Within MACE-MPA-0 (machine-learned potential), Ag₇Cu (P4/mmm) (+1% biaxial strain in the (110) plane) is found to have a cell volume per atom of 17 Å3/atom.
AuCu₆Pd₂Pt₃ (I4mm) was studied in EAM (force field) (remark: doubtful: it relaxed to a cell whose proportions differ from the given one's by over 8%), where its cell volume per atom equals 13 Å3/atom.
Within DFT-r2SCAN, InPd₆Te (P4/mmm) is found to have a cell volume per atom of 16 Å3/atom.
Within DFT-r2SCAN, NiOs₂W (P4/mmm) is found to have a cell volume per atom of 14 Å3/atom.
SrTaNO2 (Ima2) (-4.5% biaxial strain in the (001) plane) was studied in DFT-PBEsol, where its cell volume per atom equals 12 Å3/atom.
AlCuOSe (P4/nmm) was studied in rev-vdW-DF2, where its cell volume per atom equals 14 Å3/atom.
CoFeMn₂ (Amm2) (+1% biaxial strain in the (001) plane) was studied in DFT-r2SCAN, where its cell volume per atom equals 10 Å3/atom.
Hf₂S₂Se₄V (P3̄m1) was studied in rVV10, where its cell volume per atom equals 23 Å3/atom.